First-principles data

Formula	Space group	System	Functional	Remark	Result
gaseous GaF2I	-	name: difluoroiodogallium	CCSD(T)//ωB97X-D3(BJ)	not checked against measurements; probably a little low, as the bonds to iodine come out too short	EA (vertical) 0.62 eV; vertical electron detachment energy of the anion 3.05 eV
α-cristobalite SiO2(101) with 4.9 Q³ silanols/nm²	-	C atom (in a molecule with no bond to the surface; bonded to 3 H and C) of intact adsorbed BuOH, coverage = 0.61/nm2	HSE06 ΔSCF on r2SCAN+rVV10 geometries	not checked against measurements	core-level C 1s binding-energy shift (relative to C bonded to 3 H and C in gaseous BuOH) -0.15 eV
Si(100)-(2×1), with one Cl on each dimer atom	-	etch step (*Si)2(*SiCl)SiCl + H2O(g) → (*Si)2SiCl(OH) + *SiHCl (H2O breaking the Si-Si dimer bond), 1.18 nm² cell	transition-state theory on HSE06-D3(BJ)//r2SCAN+rVV10 with a ωB97M-V cluster correction	r2SCAN+rVV10 missed its lab check on barriers	log10 of the rate of passage through the TS in s⁻¹ per free site from the gas-phase reactant at 1 Torr and 25 °C -18.6; log10 of the rate of passage through the TS in s⁻¹ per free site from the gas-phase reactant at 1 Torr and 250 °C -9.7; log10 of the rate of passage through the TS in s⁻¹ per free site from the gas-phase reactant at 1 Torr and 600 °C -4.8
pre-reactive complex for gas-phase ligand exchange between Zn(CH3)2 and SiH3N(CH3)2 to give Zn(N(CH3)2)(CH3) and SiH3CH3	-	spin multiplicity 1	ωB97X-D3(BJ)	-	d(Zn–C) for the bond broken by the reaction 1.97 angstrom; Zn-C Mayer bond order (bond broken by the reaction) 1.01; d(Si–N) for the bond broken by the reaction 1.75 angstrom; Si-N Mayer bond order (bond broken by the reaction) 0.95; separation of the zinc and nitrogen atoms between which the reaction forms a bond 2.35 angstrom; Zn–N Mayer BO (bond made in the reaction) 0.15
the gas-phase dissociation SnMe(OMe)2⁻ → SnMe(OMe) + OCH3⁻	-	-	ωB97M-V//ωB97X-D3(BJ)	not checked against measurements	reaction energy for dissociation at 0 K 2.75 eV
Al single atom on defective free-standing 1H-MoS2 monolayer with a four-atom vacancy (1 Mo + 3 neighbouring S) cut from the upper side	-	-	r2SCAN+rVV10	this method missed its lab check	binding strength at the deepest site, measured from the isolated atom (positive if bound) 4.72 eV; most favorable site energy measured from bulk aluminum -0.99 eV; energy change from an adatom on the pristine sheet to the most stable site -3.15 eV
ordered Sc0.125Al0.875N	Cm, No. 8	point defect Ru(Sc), ordered alloy	hybrid DFT (HSE06)	-	lower limit of the stable charge states -2 e
hydroxylated monoclinic-phase HfO2 (-111), OH site density 2.3 per nm² terminal plus 2.3 per nm² bridging	-	reaction O-Hf(C5H5)(NMe2)2* + H2O → O-Hf(C5H5)(NMe2)(OH)* + HNMe2 (co-reactant's ligand exchange; following O-H* + HfCp(NMe2)3 → O-Hf(C5H5)(NMe2)2* + HNMe2; the grafted Hf is bonded to two O of the surface), 1.31 nm² surface cell	RPBE//r2SCAN+rVV10	r2SCAN+rVV10 missed its lab check on barriers; a higher saddle may lie on the way; the barrier may be largely the molecule's release from another site	ΔE‡ (from the adsorbed state) 1.95 eV; transition state energy with respect to the isolated reactants 1.35 eV; ΔE‡_rev (adsorbed products) 0.97 eV
HfCl(NH2) + NH2 dissociation channel of the isolated HfCl(NH2)2 molecule	-	-	r2SCAN-D4//ωB97X-D3(BJ)	not checked against measurements; the spin-orbit correction may lower a closed shell slightly too much	bond dissociation energy (BDE) at 0 K 4.58 eV
Ta	P4_2/mnm, No. 136	Ru interstitial migration	PBEsol on r2SCAN geometries	not checked against measurements	highest saddle-point energy along the Ru diffusion path relative to bulk Ru 3.41 eV
gaseous WOI2	-	name: diiodooxotungsten	B2GP-PLYP-D3(BJ)//ωB97X-D3(BJ)	not checked against measurements; probably a little low, as the bonds to iodine come out too short	EA (vertical) 1.96 eV; vertical electron detachment energy of the anion 2.06 eV
CsCl-type RhAl(110) / 4 atomic planes of bcc Ta(110) / CsCl-type RhAl(110) junction	-	bottom-up layer order, 4:6:4 surface meshes in the common cell, largest strain 2.7%, in-plane misorientation of close-packed rows 16° between layers 1 and 2 and 16° between layers 2 and 3	DFT (r2SCAN)	an idealized interface	interlayer spacing (between the lower RhAl and the Ta) 2.35 Å; shortest Al–Ta distance across the interface between the lower RhAl and the Ta layer 2.81 angstrom; shortest Rh–Ta distance across the interface between the lower RhAl and the Ta layer 2.76 angstrom
the reaction SiCl3F* → SiCl2F* + Cl* on Si-terminated tetragonal MoSi2(112)	-	-	harmonic transition-state theory on rev-vdW-DF2	this method missed its lab check on barriers	lg(k_fwd/s⁻¹) at 200 °C 6.0; lg(k_fwd/s⁻¹) at 300 °C 7.1; lg(k_fwd/s⁻¹) at 400 °C 7.8; base-10 logarithm of the per-site reverse rate constant in s⁻¹ at 300 °C and unit coverages -4.6; log10 of the reactive sticking coefficient at 300 °C -6.0
monoclinic (P21/c) ZrO2 with Al on 6.25% of cation sites and F on 3.12% of anion sites	-	fully relaxed Zr30Al2O62F2 supercell, one special quasi-random structure	DFT (r2SCAN)	not checked against measurements	minimum pseudocubic lattice parameter 5.143 angstrom; intermediate pseudo-cubic cell parameter 5.167 angstrom; largest of the three pseudocubic cell lengths 5.352 angstrom
gas-phase ion-pair formation e⁻ + tBuOH → OtBu⁺ (rearranged) + H⁻ + e⁻	-	parent molecule: tert-butanol	PBE0-D3(BJ)//ωB97X-D3(BJ)	not checked against measurements	0 K thermochemical threshold energy 9.61 eV
the aqueous equilibrium [Pt(NH3)2(H2O)2]²⁺ + NH3 ⇌ [Pt(NH3)3(H2O)]²⁺ + H2O	-	-	r2SCAN-D4/SMD//B3LYP-D4 with 12 explicit outer waters	the same calculation in ωB97M-V/SMD missed its lab check; the method's mean absolute error on like measurements is 1.9 log units	lg K for complex formation at 25 °C 9.6
clean Ru(0001)	-	C atom (in C5H4; bonded to H and 2 C, and to Ru of the surface; C-C 1.41 to 1.47 Å, C-surface Ru 2.46 Å; one of 2 alike) of the adsorbed product of the step C5H5* → C5H4* + H* (earlier: Cp is adsorbed alone), coverage = 0.99/nm2	r2SCAN on r2SCAN+rVV10 geometries	the product may have lower forms	C Bader charge (ground state) -0.17 e; final-state partial charge on C from Bader analysis, including the charge of the core hole -1.21 e; adsorbate Bader electron gain in the core-hole state (overstates charge transfer) 0.81
C54-TiSi2	-	point defect Ru(Ti)	DFT (r2SCAN)	not checked against measurements	relaxation volume -5.9 Å3; rate of change of formation energy with (001) in-plane biaxial tensile strain 95 meV/%; formation energy change per unit tensile strain under [100] uniaxial stress 54 meV/%
O vacancy near the amorphous ZrO2/amorphous Al2O3 interface	-	site with 2 Al and 1 Zr neighbors in amorphous Al2O3, 0.9 Å away from interface 1, electron chemical potential at the a-ZrO2 VBM, with respect to O2 molecules	HISS	one site in one model; includes a wider rearrangement of the stack; not converged with the cell's size; a lower structure may be missing; not checked against measurements	formation energy, charge state +2 -2.94 eV
polycrystalline CsCl-type IrAl interconnect line with no liner	-	aspect ratio of 2, T = 295 K, totally diffuse walls, grain length matching line width	r2SCAN + a Boltzmann-Landauer line model	not checked against measurements; some of the line model's inputs missed their lab checks; the comparison may favor copper; the functionals differ widely on the bulk resistivity; the grain boundaries' resistance may not be converged	R/R_Cu for a Cu reference with 2 nm liner at 10 nm trench width 4.98; R/R_Cu for a Cu reference with 2 nm liner at 20 nm trench width 7.59; R/R_Cu for a Cu reference with 2 nm liner at 50 nm trench width 7.38
wurtzite GaN (11-20) slab model (space group P63mc, 10 cation layers, no substrate)	-	H2O adsorbed on both faces, 3 per 29 Å² on each	PBEsol on r2SCAN+rVV10 geometries	the same calculation in r2SCAN+rVV10 missed its lab check	surface energy (mean of both faces, relative to the crystal and free H2O at 0 K) -1.1 J m-2; [E(slab + n H2O) − E(bare slab) − n E(H2O)]/n -1.757 eV
Ni-substituting Zr at the [001] symmetric tilt Σ5 (310) grain boundary in CsCl-type NiAl	-	areal solute density 1/0.78 nm⁻²	DFT (r2SCAN)	not checked against measurements	minimum segregation energy over all sites, relative to a substitutional site in bulk NiAl (negative if bound) -2.67 eV
alpha-Al2O3	R-3c	P on Al's site, net spin 1 μB at charge -1 and 0 μB at charge -2	hybrid DFT (HSE06)	-	(-/2-) defect level above the top of the valence band 6.15 eV; (-/2-) defect level below the bottom of the conduction band 1.97 eV
gas-phase EI fragmentation pathway SO(OH) + e⁻ → S(OH) + O⁺ + 2e⁻	-	-	ωB97M-V//ωB97X-D3(BJ)	not checked against measurements; unsure, as CCSD(T) disagrees	0 K thermochemical threshold energy 18.74 eV
CO2 adsorbed on Mo(110) precovered with 5.3 C per nm²	-	1.12 nm² cell	rev-vdW-DF2	the surface itself rearranges; the layer has a lower arrangement that the search missed	nearest surface Mo distance from adsorbate O 2.02 angstrom; nearest surface Mo distance from adsorbate C 2.16 angstrom; longest oxygen-carbon bond length in the adsorbate 1.36 angstrom
the gas-phase dissociative ionization e⁻ + ZnH(SMe) → ZnH⁺ + SMe + 2 e⁻	-	-	CCSD(T)//ωB97X-D3(BJ)	not checked against measurements	0 K thermochemical threshold energy 11.27 eV
single H atom inserted into amorphous Ti35Si22N43	-	averaged over structural models, excluding tunneling	RPBE + harmonic transition-state theory on rescaled r2SCAN geometries and vibrations	not checked against measurements; for H in metallic glasses such barriers are mostly above the measured ones; a learned potential made the glass; may be off by several orders of magnitude	log10 of the diffusion coefficient in m²/s at 25 °C -28.2; log10 of the diffusion coefficient in m²/s at 100 °C -23.7; log10 of the diffusion coefficient in m²/s at 400 °C -15.9
Ni-Al compound Ni3Al	Pm-3m, No. 221	H bound to the Al vacancy, H with 5 NN Ni, one host atom moved: Ni_Ni → Ni_Al	DFT (r2SCAN)	run without spin, though r2SCAN would give the crystal moments	H vibrational energy ħω (lowest of three modes, frozen host lattice) 83 meV; H vibrational energy ħω (middle of three modes, frozen host lattice) 116 meV; energy of the highest of the three local vibrational modes of H in a frozen host lattice 117 meV
non-crystalline Ta2O5 with 4.7 surface OH groups per square nanometer	-	reaction Ru(EtCp)(dmpd) → Ru(EtCp)* + dmpd* (Ru(EtCp)(dmpd) = (2,4-dimethylpentadienyl)(ethylcyclopentadienyl)ruthenium), 1.27 nm² supercell	r2SCAN+rVV10	one patch of a glass that a learned potential made; the slab has a lower form	interatomic distance across the newly formed Ru–O bond in the relaxed product 2.36 angstrom; interatomic distance across the newly formed C–Ta bond in the relaxed product 2.32 angstrom
gaseous P(SH)	-	name: (sulfanyl)phosphorus	binary-encounter-Bethe (BEB) theory on Hartree-Fock orbitals with an ωB97M-V threshold	not checked against measurements; a ground state's spin is unsure	total electron-impact ionization cross section Q_ion(70 eV) 7.65 Å²; total electron-impact ionization cross section Q_ion(100 eV) 7.07 Å²; total electron-impact ionization cross section Q_ion(200 eV) 5.19 Å²; total electron-impact ionization cross section Q_ion(500 eV) 2.87 Å²; total electron-impact ionization cross section Q_ion(1000 eV) 1.69 Å²
the reaction CH3CH2CH3* → CH3CHCH3* + H* on Co/Si-terminated CoSi(100)	-	-	harmonic transition-state theory on RPBE//rev-vdW-DF2	-	base-10 logarithm of the per-site reverse rate constant in s⁻¹ at 300 °C and unit coverages 9.8; log10 of the reactive sticking coefficient at 300 °C -12.0
gaseous Pb2Br4 in the saturated vapor over solid PbBr2	-	chain structure, space group Pnma, 4 formula units per primitive cell	r2SCAN+rVV10//rev-vdW-DF2	the same calculation in rev-vdW-DF2 missed its lab check on differences between like compounds; melting and decomposition are ignored; the crystal's vibrations may need more k-points	mole fraction in the saturated vapor at a total pressure of 1 Torr 0.029